Calculated properties

| crystal | symmetry | case | theory | remark | lowest ω_opt(Γ) (< 0 if imaginary) [cm-1] |
|---|---|---|---|---|---|
| hcp Mg | - | +2% biaxial strain in the (0001) plane | PBEsol | - | 133.2 |
| Ni3Ag2CuSn2 | Pmm2 | - | MACE-MPA-0 (machine-learned potential) | doubtful: it relaxed to a cell whose proportions differ from the given one's by over 8% | 67.13 |
| rock-salt InN | Fm-3m | -0.8% uniaxial strain along [001] | MACE-MPA-0 (machine-learned potential) | - | 199.3 |
| KLiNb2O6 | R3 | - | MACE-MPA-0 (machine-learned potential) | - | 131.7 |